{"compound": "Co5Al3", "space_group": "No. 65", "method": "PBEsol+DMFT", "computed bandgap [eV]": 0.00}
{"compound": "ordered PtS0.6Se1.2Te0.2", "space_group": "No. 156", "method": "HSE06", "computed bandgap [eV]": 0.00}
{"compound": "SrAg2SiO3Se", "space_group": "No. 1", "method": "evGW@r2SCAN", "computed bandgap [eV]": 2.58}
{"compound": "Nb8Au", "space_group": "No. 139", "system": "-1% (001) biaxial strain", "method": "HSE12s", "computed bandgap [eV]": 0.00}